DFT results

| Compound | System | Method | Remark | Result |
|---|---|---|---|---|
| a-InGaZnO (In:Ga:Zn = 4:1:1) | Ga atom (with a share of the trapped electrons; neighbours O at 1.85, 1.86 and 1.94 Å; nearest metal In at 2.70 Å; 1.84 Å from the defect) at an O vacancy holding one H (charge -1; as H on metal; the missing O was bonded to 2 In, 1 Ga and 1 Zn; nearest metals In at 1.7 Å, Ga at 1.8 Å, Zn at 2.3 Å, In at 2.5 Å and Zn at 3.8 Å) | r²SCAN | not checked against measurements; a learned potential made the glass; metals trap two of the electrons, and in HSE06 such forms are almost never as stable as charge +1; without the cell's charged background, about 0.2 eV higher per unit of positive charge; with the core hole its sign may differ | initial-state Ga 1s core-level binding energy shift relative to the Ga average in the defect-free film 0.25 eV; change in the atom's initial-state Ga 1s binding energy on introducing the defect 0.21 eV |
| a-InGaZnO (In:Ga:Zn = 1:4:1) | Ga atom (bonded to 4 O; to 5 O without the defect; 2.58 Å from the defect) at an O vacancy holding one H (charge +1; as H on metal; the missing O was bonded to 1 In and 2 Ga; nearest metals Ga at 2.1 Å, In at 2.5 Å, Ga at 2.6 Å, Ga at 3.2 Å and Ga at 3.4 Å) | r²SCAN | not checked against measurements; a learned potential made the glass; without the cell's charged background, about 0.2 eV higher per unit of positive charge; with the core hole its sign may differ | initial-state Ga 1s core-level binding energy shift relative to the Ga average in the defect-free film -0.24 eV; change in the atom's initial-state Ga 1s binding energy on introducing the defect 0.10 eV |
| In-Ga-O in the amorphous phase (In:Ga at. ratio 1:2) | Ga atom (bonded to 4 O; 3.72 Å from the defect) at interstitial H (charge +1; as a hydroxyl; nearest metals Ga at 2.5 Å, Ga at 2.7 Å, Ga at 2.7 Å, In at 2.7 Å and Ga at 3.3 Å) | r²SCAN | not checked against measurements; a learned potential made the glass; without the cell's charged background, about 0.2 eV higher per unit of positive charge; with the core hole its sign may differ | initial-state Ga 1s core-level binding energy shift relative to the Ga average in the defect-free film 0.03 eV; change in the atom's initial-state Ga 1s binding energy on introducing the defect 0.04 eV |
| amorphous Ga2O3 | Ga atom (neighbours O at 1.81, 1.89, 1.89 and 1.89 Å; nearest metal Ga at 2.96 Å), defect-free, quenched sample 6 | r²SCAN | not checked against measurements; a learned potential made the glass | initial-state Ga 1s core-level binding energy shift relative to the Ga average in the defect-free film -0.09 eV |
| a-InGaZnO (In:Ga:Zn = 1:3:6) | Ga atom (bonded to 4 O; 3.26 Å from the defect) at an O vacancy (charge +2; the missing O was bonded to 2 Ga and 1 Zn; nearest metals Ga at 1.6 Å, Ga at 2.0 Å, Zn at 2.4 Å, Ga at 3.3 Å and Zn at 3.3 Å) | r²SCAN | not checked against measurements; a learned potential made the glass; includes a lasting rearrangement of the glass; without the cell's charged background, about 0.2 eV higher per unit of positive charge; with the core hole its sign may differ | initial-state Ga 1s core-level binding energy shift relative to the Ga average in the defect-free film 0.74 eV; change in the atom's initial-state Ga 1s binding energy on introducing the defect 0.20 eV |
| a-InGaZnO (In:Ga:Zn = 2:3:1) | Ga atom (bonded to 5 O; 3.18 Å from the defect) at an O vacancy with one H 6.0 Å away (charge -1; as H on metal; the missing O was bonded to 1 In and 2 Ga; the metals nearest to the vacant site are In at 2.0 Å, Zn at 2.3 Å, Ga at 2.5 Å, Ga at 3.0 Å and In at 3.1 Å) | r²SCAN | not checked against measurements; a learned potential made the glass; it may ionize in a larger cell; metals trap two of the electrons, and in HSE06 such forms are almost never as stable as charge +1; without the cell's charged background, about 0.2 eV higher per unit of positive charge; with the core hole its sign may differ | initial-state Ga 1s core-level binding energy shift relative to the Ga average in the defect-free film -0.53 eV; change in the atom's initial-state Ga 1s binding energy on introducing the defect 0.09 eV |
| Ga-Zn-O in the amorphous phase (Ga:Zn at. ratio 5:1) | Ga atom (bonded to 4 O; 3.91 Å from the defect) (the lower in shift of 2 such) at interstitial H (charge -1; as H on metal; nearest metals Ga at 1.6 Å, Ga at 1.7 Å, Ga at 2.8 Å, Ga at 3.0 Å and Ga at 3.1 Å) | r²SCAN | not checked against measurements; a learned potential made the glass; usually not the lowest form at this charge; without the cell's charged background, about 0.2 eV higher per unit of positive charge; with the core hole its sign may differ | initial-state Ga 1s core-level binding energy shift relative to the Ga average in the defect-free film -0.04 eV; change in the atom's initial-state Ga 1s binding energy on introducing the defect -0.24 eV |
| amorphous Ga-Zn oxide (Ga:Zn = 1:2) | Ga atom (bonded to 4 O; 3.00 Å from the defect) at interstitial H (charge +1; as a hydroxyl; nearest metals Zn at 2.2 Å, Ga at 2.5 Å, Zn at 2.5 Å, Zn at 2.9 Å and Ga at 3.0 Å) | r²SCAN | not checked against measurements; a learned potential made the glass; without the cell's charged background, about 0.2 eV higher per unit of positive charge; with the core hole its sign may differ | initial-state Ga 1s core-level binding energy shift relative to the Ga average in the defect-free film -0.41 eV; change in the atom's initial-state Ga 1s binding energy on introducing the defect 0.20 eV |